| crystal | space group | method | remark | energy of mixing ΔE_mix (reference states: LuAlCl₆ and LuAlBr₆, both in space group C2) [meV/atom] |
|---|---|---|---|---|
| LuAlBr₅Cl | P1, triclinic | DFT (LDA) | doubtful: it includes the strain energy of another functional's geometry | 0.543 |